Within PET-MAD, Ti₁₁Mo₅N₁₅ (space group P4mm, no. 99) (temperature: 1600) is found to have a spread in axial thermal expansivity (largest minus smallest) from 300 to 1600 K, by molecular dynamics with a foundation-model potential of 2.1 10⁻⁶/K. Ni₂BeSi (space group Fm3̄m, no. 225) (temperature: 1600) was studied in PET-MAD, where its spread in axial thermal expansivity (largest minus smallest) from 300 to 1600 K, by molecular dynamics with a foundation-model potential equals 0.0 10⁻⁶/K. AlB2-type VB2 (space group P6/mmm) (temperature: 1600) was studied in PET-MAD, where its spread in axial thermal expansivity (largest minus smallest) from 300 to 1600 K, by molecular dynamics with a foundation-model potential equals 7.1 10⁻⁶/K. LaW₄Mo₂N₉ (space group Amm2, no. 38) (temperature: 1600) was studied in PET-MAD, where its spread in axial thermal expansivity (largest minus smallest) from 300 to 1600 K, by molecular dynamics with a foundation-model potential equals 1.0 10⁻⁶/K. Within PET-MAD, Tl₃Sc₅O₁₂ (space group R3, no. 146) (temperature: 1600) is found to have a spread in axial thermal expansivity (largest minus smallest) from 300 to 1600 K, by molecular dynamics with a foundation-model potential of 1.0 10⁻⁶/K. Within PET-MAD, CoRuP₂ (space group P2₁/m, no. 11) (temperature: 1600) is found to have a spread in axial thermal expansivity (largest minus smallest) from 300 to 1600 K, by molecular dynamics with a foundation-model potential of 2.1 10⁻⁶/K. La2CeYTi2O10 (space group Pm) (temperature: 1600) was studied in PET-OMat, where its spread in axial thermal expansivity (largest minus smallest) from 300 to 1600 K, by molecular dynamics with a foundation-model potential equals 24.0 10⁻⁶/K. Within PET-MAD, InAl₄N₅ (space group I4̄, no. 82) (temperature: 1600) is found to have a spread in axial thermal expansivity (largest minus smallest) from 300 to 1600 K, by molecular dynamics with a foundation-model potential of 0.5 10⁻⁶/K. Within PET-MAD, NaTlCu₁₂Al₁₆Th₂O₄₈ (space group Fm3̄, no. 202) (temperature: 1600) is found to have a spread in axial thermal expansivity (largest minus smallest) from 300 to 1600 K, by molecular dynamics with a foundation-model potential of 0.0 10⁻⁶/K.